Computed values

crystal, space group, system, functional, remark, result, experimental value
TaAlCu4, F-43m, -, EAM (force field), without LO-TO splitting, highest optical phonon frequency at Γ 370 cm⁻¹, -
AgCuVSO3, P1, -, MACE-MPA-0 (machine-learned potential), -, minimum optical phonon frequency ω_min at the Γ point (imaginary modes negative) 42.00 cm⁻¹, -
TiNi2Pt2, C2/m, -, GGA-PBEsol, -, V/N 13.2 Å3/atom, -
BaSrSc2S6, Cm, -, MACE-MPA-0+D3(BJ) (machine-learned potential), without LO-TO splitting, highest optical phonon frequency at Γ 436 cm⁻¹, -
KNaTeBr6, P312, "+1% strain along [11-20], no Poisson relaxation", r²SCAN, -, minimum optical phonon frequency ω_min at the Γ point (imaginary modes negative) 11.77 cm⁻¹; ε∞ (isotropic average) 3.320; mean long-wavelength refractive index 1.822, -
SnCd3Te4, I-42m, -, HISS+SOC, -, calculated bandgap energy 1.36 eV, -
CaSnN2, P4/nmm, -, GGA-PBEsol, without LO-TO splitting, highest optical phonon frequency at Γ 710 cm⁻¹, -
Hf3S, R-3c, on the lattice of Ti3S, HSE12s+SOC, -, electronic DOS in a window of about ±0.2 eV centered on the Fermi energy 0.335 states/eV per atom, -
Al3Y, Pm-3m, keeping the Mg3Y lattice, GGA-PBEsol, -, electronic DOS in a window of about ±0.2 eV centered on the Fermi energy 0.555 states/eV per atom; ħω_p (directional average) 5.744 eV; orientation-averaged ρλ product 11.81 10⁻¹⁶ Ω m², -
Ca4GeTe5, I4, -, r²SCAN, -, V/N 31.8 Å3/atom, -
BaSb2B2O7, R32, -, GGA-PBEsol, -, εs 16.8, -
Pd3CuGa2, P4/mmm, -, HSE, -, electronic DOS in a window of about ±0.2 eV centered on the Fermi energy 0.293 states/eV per atom, -
Rb3KS2, P-4m2, -, HSE, -, V/N 38.1 Å3/atom, -
BaSrSe2O8, P-3m1, -, GGA-PBEsol, -, formation energy -1.72 eV/atom, -
Na2HgSe2, I4/mmm, -, r²SCAN+D3(BJ), -, ε∞ (isotropic average) 4.215; mean long-wavelength refractive index 2.053, -
Ba2CdWO6, I4/m, -, PET-OMAD-S (machine-learned potential), -, bulk modulus 126 GPa, -
Mg2Zn3, R-3m, -, PET-OMat-S (machine-learned potential), without LO-TO splitting, highest optical phonon frequency at Γ 226 cm⁻¹, -
Pb3CdS2Se2, R3m, -, GGA-PBEsol, -, Debye temperature ΘD from the average sound velocity 201.7 K, -
Nb4VCrC2N4, Cm, +3% biaxial strain parallel to (100), r²SCAN, without LO-TO splitting, highest optical phonon frequency at Γ 609 cm⁻¹, -
monoclinic Ga2S3, Cc, -1.5% uniaxial strain along [010], GGA-PBEsol, -, strain energy Es 0.810 meV/atom; applied uniaxial stress (σ > 0 for tension) -0.818 GPa, -
CdPbTeO6, P312, -, HSE, without LO-TO splitting, highest optical phonon frequency at Γ 695 cm⁻¹, -
LiMg3Sc4Pt4, P-1, -, DFT-LDA, doubtful: it includes the strain energy of another functional's geometry, formation energy -0.87 eV/atom, -
PdNi2Ga, P4/mmm, +1.6% biaxial strain parallel to (110), r²SCAN, -, magnetization M 0.24 μB per atom, -
GeSi4, I-4m2, at 1.5 gigapascals, HSE, -, calculated bandgap energy 1.03 eV, "Si0.8Ge0.2 (alloy, amorphous): optical gap = 1.62 eV (film, hydrogenated (a-Si1-xGex:H), glow discharge)"
Ti4CuGaC2, P-6m2, -, WC, -, electronic DOS in a window of about ±0.2 eV centered on the Fermi energy 0.713 states/eV per atom, -
LaAl2Si2, P-3m1, +3% biaxial strain parallel to (0001), HISS, -, V/N 22.4 Å3/atom, -
SrZn3O4, Pm-3m, -, r²SCAN, -, calculated bandgap energy 0.48 eV, -
Cd3Zn2Al, Cmmm, -, PET-OMAD-S (machine-learned potential), -, formation energy 0.11 eV/atom, -
D019 LaAl3, -, -, HISS, -, calculated bandgap energy 0.00 eV, -
NbCoPtSi2, I-4m2, -, r²SCAN, -, D_calc 9.592 g/cm3; mean NN distance 2.414 angstrom; cell length a 3.692 angstrom; unit-cell parameter c 10.24 angstrom; average nearest-neighbor distance at the 4-coordinate Pt site 2.328 angstrom, -
In3Al, Cmmm, -, optPBE-vdW, doubtful, mean carrier speed at the Fermi energy 11.78 10⁵ m/s, -
Ca2PdAgP2, P-6m2, -, HSE, doubtful: it includes the strain energy of another functional's geometry, formation energy -0.95 eV/atom, -